{"compound": "PdSe2 on MoS2", "method": "r²SCAN+rVV10 with HSE06 band edges", "electron barrier from the lower sheet into the upper [eV]": 0.409}
{"compound": "MoTeS on Mo0.25W0.75Te2", "method": "r²SCAN+rVV10 with HSE06 band edges", "remark": "unreliable, as it has next to no gap", "electron barrier from the lower sheet into the upper [eV]": -0.985}
{"compound": "bilayer with PtO2 on top of PtSe2", "method": "r²SCAN+rVV10 with HSE06 band edges", "electron barrier from the lower sheet into the upper [eV]": -0.441}
{"compound": "bilayer with Mo0.5W0.5Se2 on top of WS2", "method": "r²SCAN+rVV10 with HSE06 band edges", "electron barrier from the lower sheet into the upper [eV]": 0.114}
{"compound": "bilayer with HfS2 on top of MoSSe", "method": "r²SCAN+rVV10 with HSE06 band edges", "electron barrier from the lower sheet into the upper [eV]": -1.19}
{"compound": "bilayer with In2Se3-oct on top of HgI2", "method": "r²SCAN+rVV10 with HSE06 band edges", "electron barrier from the lower sheet into the upper [eV]": -1.46}
{"compound": "bilayer with MoS2 on top of HfSe2", "method": "r²SCAN+rVV10 with HSE06 band edges", "electron barrier from the lower sheet into the upper [eV]": 0.578}
{"compound": "bilayer with WTe2 on top of HfS2", "method": "r²SCAN+rVV10 with HSE06 band edges", "remark": "unreliable, as it has next to no gap", "electron barrier from the lower sheet into the upper [eV]": 1.15}